Calculated properties

With PBE, we obtain for TiZrGe$_{2}$ (space group Pmn2$_{1}$, no. 31) an E$_{form}$ of -0.69 eV per atom.

Calculations on Hg2PbGeO6 (space group R-3) (1 + 1 superlattice) with r²SCAN (remark: doubtful: it includes the strain energy of another functional's geometry) yield an E$_{form}$ of -0.94 eV per atom.

With PBE, we obtain for AlScGa$_{2}$As$_{4}$ (space group Pm, no. 6) (superlattice, 1/1 stacking) an E$_{form}$ of -0.46 eV per atom.

With PBEsol, we obtain for Cu$_{4}$YCeSi$_{2}$Ge$_{2}$ (space group P4mm, no. 99) (superlattice, 1/1 stacking) an E$_{form}$ of -0.59 eV per atom.